Q: What does r2SCAN on HSE06 geometries give for the complex formed by a vacancy and Bi on a lattice site (V_Si–Bi_Si) in diamond cubic Si (charge +1, spin 1, about Cs symmetry, nucleus: Si with 4 Si at 2.36 to 2.37 Å, 3.83 Å from the atom with the most spin, mean of 2 alike) (remark: the ground state is unsure; the isotropic part lacks core polarization)?
A: The ²⁹Si a_iso is -12.1 MHz and the ²⁹Si anisotropic HFCC A_aniso (A∥ = A_iso + 2A_aniso) is -2.07 MHz.

Q: What does DD-PBE0 on HSE06 geometries give for the complex formed by Sc replacing Si and P replacing Si (Sc_Si–P_Si) in 4H-SiC (4H polytype, charge +1, spin 1/2, on the quasi-cubic site of Si and the quasi-cubic site of Si, about C1 symmetry, nucleus: Si with 4 C at 1.87 to 1.88 Å, 1.87 Å from the atom with the most spin) (remark: the isotropic part lacks core polarization)?
A: The ²⁹Si a_iso is 22.7 MHz and the ²⁹Si anisotropic HFCC A_aniso (A∥ = A_iso + 2A_aniso) is -0.78 MHz.